orthorhombic NaCuH2S2 [Pccm], biaxially strained by +1% in the (010) plane | DFT-PBE (remark: doubtful) | hole mass (harmonic mean over directions): 1.629 m_e
pyrite FeS2 | DFT-PBEsol (remark: doubtful: the gap is so narrow that the bands may be inverted) | hole mass (harmonic mean over directions): 1.677 m_e
NbV3O8 [Pmmm], +4.5% shear strain between [100] and [010] | DFT-PBEsol | density of states within about 0.4 eV of the Fermi level: 0.546 states/eV per atom | spin polarisation near the Fermi level: 79.11 % | largest spin moment on one atom: 1.003 μB | energy relative to the unstrained cell: 7.213 meV/atom | shear stress: 4.989 GPa
cubic Ga3Zn [Pm-3m], using the Au3Zn cell parameters | DFT-PBE | calculated band gap: 0.0 eV
tetragonal EuIn2SiGe [I4mm] | DFT-r2SCAN (remark: doubtful) | density of states within about 0.2 eV of the Fermi level: 0.496 states/eV per atom | spin polarisation near the Fermi level: 24.72 %
tetragonal Ca2Mn2N [P4/mmm], biaxially strained by +0.5% in the (001) plane | DFT-PBEsol | density of states within about 0.4 eV of the Fermi level: 0.848 states/eV per atom
trigonal CoZnOS [P3m1] | DFT-PBEsol | lattice constant a: 3.439 Å | lattice constant c: 5.707 Å | density: 4.898 g/cm³ | mean distance to the nearest neighbour: 2.041 Å
PbHgSe2 [Cm] | r²SCAN+rVV10 | hole mass (harmonic mean over directions): 0.488 m_e
trigonal PdAu2Bi [P3m1], external pressure of 8 GPa | DFT-PBEsol | density of states within about 0.2 eV of the Fermi level: 0.328 states/eV per atom
trigonal ZrWMo2N4 [P-3m1], biaxially strained by -1.5% in the (11-20) plane | SevenNet-l3i5 (machine-learned potential) | energy relative to the unstrained cell: 6.950 meV/atom | mean in-plane stress, positive in tension: -6.741 GPa
monoclinic V6GaAl5 [C2/m] | PET-OMAD-S (machine-learned potential) (remark: doubtful: it relaxed to a cell whose proportions differ from the given one's by over 8%; without LO-TO splitting) | top optical phonon: 409 cm⁻¹
rhombohedral GaInO3 [R3] | PET-MAD-S 1.6 (machine-learned potential) | elastic constant C44: 52.09 GPa
FeSbI [Pmn21] | DFT-r2SCAN (remark: doubtful) | mean electron mass: 1.58 electron masses
monoclinic ordered Zr0.4Ti0.6N [C2/m] | DFT-PBEsol | energy of formation: -1.9 eV per atom
Ge-IV, external pressure of 2 GPa | DFT-PBEsol (remark: without LO-TO splitting) | top optical phonon: 267 cm⁻¹ [experiment: Ge (diamond, Fd-3m) at ambient pressure: highest zone-centre phonon 300.7 cm⁻¹ (single crystal, 298 K, Raman scattering)]
W3MoSe8 [Imm2], -0.8% biaxial strain in the (010) plane | PBE+D3(BJ) | energy relative to the unstrained cell: 1.936 meV/atom | mean in-plane stress, positive in tension: -1.896 GPa
orthorhombic Ag3Cu3Sn2 [Pmm2], external pressure of 5 GPa | DFT-PBEsol | density of states within about 0.2 eV of the Fermi level: 0.263 states/eV per atom
tetragonal Pt5ZnAs [P4/mmm] | DFT (LDA) (remark: doubtful: it includes the strain energy of another functional's geometry) | energy of formation: -0.2 eV per atom
HoCo3Si7 [R-3c] | DFT-PBE | lattice constant a: 7.331 Å | lattice constant c: 19.07 Å
hexagonal Li2ZnNbO4 [P-6m2] | PET-OMat-S (machine-learned potential) | bulk modulus: 114 GPa
InGa3Se3S [P3m1] | PBE+D3(BJ) | volume: 25 Å³ per atom
FeAlO3 [R32] | PET-OMat-S (machine-learned potential) | shear modulus (Hill average): 107.4 GPa | Young's modulus (Hill average): 275.1 GPa | Poisson's ratio (Hill average): 0.281 | longitudinal speed of sound in a polycrystal: 8.843 km/s | transverse speed of sound in a polycrystal: 4.881 km/s | elastic Debye temperature: 760.9 K
InSe, free-standing 2D crystal, +1% equibiaxial in-plane strain | DFT (LDA) | calculated band gap: 1.1 eV
Ca3Cu2FeO6 [P4/mmm] | DFT-PBEsol | lattice constant a: 3.822 Å | lattice constant c: 9.518 Å | density: 4.767 g/cm³ | mean distance to the nearest neighbour: 2.045 Å | shortest distance from Cu to its first shell of neighbours: 1.911 Å | longest distance from Cu to its first shell of neighbours: 1.911 Å